DFT results

formula	symmetry	system	method	remark	result	observed
monoclinic MgSn(SO4)2	C2/m	negative charge carriers (e⁻)	r2SCAN + spin-orbit coupling	-	maximum power factor per unit relaxation time (PF/τ) at 300 K 11 ×10¹⁰ W/(m K² s); maximum power factor per unit relaxation time (PF/τ) at 600 K 19 ×10¹⁰ W/(m K² s); maximum power factor per unit relaxation time (PF/τ) at 900 K 19 ×10¹⁰ W/(m K² s)	-
tetragonal Pt2NiGe	I4/mcm	-	r2SCAN meta-GGA	-	volumetric elastic modulus 210 GPa	-
monoclinic Ba(N3)Cl	P21/m	-	r2SCAN meta-GGA	-	first-neighbor distance r(N–N) 1.17 Å; shortest Ba–N bond length 2.96 Å; shortest Ba–Cl bond length 3.13 Å	-
Na4Al3Ge3O12Cl	P-43n	-	r2SCAN meta-GGA	-	rms atomic displacement of sodium per Cartesian direction at 0 K 0.068 Å; rms atomic displacement of aluminum per Cartesian direction at 0 K 0.045 Å; rms atomic displacement of germanium per Cartesian direction at 0 K 0.037 Å; rms atomic displacement of oxygen per Cartesian direction at 0 K 0.061 Å; rms atomic displacement of chlorine per Cartesian direction at 0 K 0.067 Å	-
monoclinic ZrPN3	C2/c	negative charge carriers (e⁻)	HSE06 + spin-orbit coupling	-	thermoelectric power at 600 K and a carrier density of 1e+18 cm⁻³ -668 uV/K; thermoelectric power at 600 K and a carrier density of 1e+19 cm⁻³ -470 uV/K; thermoelectric power at 600 K and a carrier density of 1e+20 cm⁻³ -274 uV/K; thermoelectric power at 600 K and a carrier density of 1e+21 cm⁻³ -89 uV/K	-
h-boron nitride	-	at a temperature of 300 K	r2SCAN+rVV10	-	phononic part of the thermal conductivity for heat flow along the crystallographic a axis 350 W m⁻¹ K⁻¹; κ_lat (b axis) 350 W m⁻¹ K⁻¹; lattice thermal conductivity along [001] 7.6 W m⁻¹ K⁻¹	thermal conductivity 602 W/(m K) (h-BN, in the basal plane, 298 K, trilayer, uncertainty 247), thermal conductivity 2.9 W/(m K) (hexagonal (α-BN), along c)
LiCoAsO4	Pnma	-	r2SCAN+U	-	average vibrational frequency of the lithium atoms 309 1/cm; average vibrational frequency of the cobalt atoms 201 1/cm; average vibrational frequency of the arsenic atoms 327 1/cm; average vibrational frequency of the oxygen atoms 458 1/cm	-
orthorhombic LaInS3	Pnma	-	r2SCAN meta-GGA	without LO-TO splitting	highest phonon wavenumber at q = 0 (without LO–TO splitting) 323 1/cm	-
L21 Ru2CrGe	-	-	r2SCAN meta-GGA	-	rms atomic displacement of ruthenium per Cartesian direction at 0 K 0.031 Å; rms atomic displacement of chromium per Cartesian direction at 0 K 0.037 Å; rms atomic displacement of germanium per Cartesian direction at 0 K 0.036 Å	-
tetragonal germanium phosphide	-	-	r2SCAN meta-GGA	-	temperature coefficient of resistivity at 300 K 0.39 % per K; 77 K resistivity 0.68 uOhm cm; resistivity of a 8 nm nanowire along the most favorable of the three axes at 300 K 15 uOhm cm; 300 K current-weighted mean free path of conduction electrons 18 nm; Drude scattering time τ at 300 K 11 fs; Wiedemann–Franz estimate of κ_e at T = 300 K 110 W m⁻¹ K⁻¹	-
cubic CaMgNiH4	P213	negative charge carriers (e⁻)	HSE06 + spin-orbit coupling	-	thermoelectric power at 300 K and a carrier density of 1e+18 cm⁻³ -699 uV/K; thermoelectric power at 300 K and a carrier density of 1e+19 cm⁻³ -501 uV/K; thermoelectric power at 300 K and a carrier density of 1e+20 cm⁻³ -304 uV/K; thermoelectric power at 300 K and a carrier density of 1e+21 cm⁻³ -122 uV/K	-
SrCuScS3	Cmcm	at 600 K	r2SCAN meta-GGA	-	phononic part of the thermal conductivity for heat flow along the crystallographic a axis 2.0 W m⁻¹ K⁻¹; κ_lat (b axis) 1.1 W m⁻¹ K⁻¹; lattice thermal conductivity along [001] 1.2 W m⁻¹ K⁻¹	-
monoclinic Mn2PtSe6	C2/m	at a temperature of 300 K	r2SCAN+rVV10	-	phononic part of the thermal conductivity for heat flow along the crystallographic a axis 9.7 W m⁻¹ K⁻¹; κ_lat (b axis) 30 W m⁻¹ K⁻¹; lattice thermal conductivity along [001] 7.2 W m⁻¹ K⁻¹	-
Ga2SiO4F2	Pnma	-	r2SCAN meta-GGA	-	highest LO frequency of the IR-active modes 999 1/cm	-
monoclinic La2NI3	C2/m	-	r2SCAN+rVV10	-	rms atomic displacement of lanthanum per Cartesian direction at 0 K 0.037 Å; rms atomic displacement of nitrogen per Cartesian direction at 0 K 0.063 Å; rms atomic displacement of iodine per Cartesian direction at 0 K 0.043 Å	-
2H-WS2	P63/mmc	-	r2SCAN+rVV10 and r2SCAN	-	electron polaron coupling constant α 0.002; polaronic binding energy of a conduction electron 0.094 meV; polaron-renormalized electron effective mass 0.61 m₀; hole Fröhlich coupling constant 0.002; h⁺ polaron binding energy 0.10 meV; polaron-renormalized hole effective mass 0.69 m₀	-